Simulation summary

- Y2NbIr3 intermetallic (P63/mmc): DFT-r2SCAN mean interband ε2 from 800 to 2500 nm 30
- Pd5In2Ga intermetallic (Pbam): DFT-r2SCAN mean interband ε2 from 800 to 2500 nm 53
- Er2Ru3Si5 (Ibam): DFT-r2SCAN mean interband ε2 from 800 to 2500 nm 23
- La3Ir2 intermetallic (P-3m1): DFT-r2SCAN mean interband ε2 from 800 to 2500 nm 27
- Ti (Ibam): DFT-r2SCAN mean interband ε2 from 800 to 2500 nm 40
- La2RuGa2 intermetallic (C2/m): DFT-r2SCAN mean interband ε2 from 800 to 2500 nm 39
- scandium cobalt arsenide ScCo2As2 (P4/nmm): DFT-r2SCAN mean interband ε2 from 800 to 2500 nm 24
- calcium zinc gallium silicide Ca2Zn4GaSi3 (P-4m2): DFT-r2SCAN mean interband ε2 from 800 to 2500 nm 14
- rhodium titanium sulfide RhTi2S4 (C2/m): DFT-r2SCAN mean interband ε2 from 800 to 2500 nm 29
- Rh2InGa2 intermetallic (P4/mbm): DFT-r2SCAN mean interband ε2 from 800 to 2500 nm 25
- HfRh4In3 intermetallic (I4/mmm): DFT-r2SCAN mean interband ε2 from 800 to 2500 nm 20
- Pd4Pt5Cu intermetallic (P4/mmm): DFT-r2SCAN mean interband ε2 from 800 to 2500 nm 52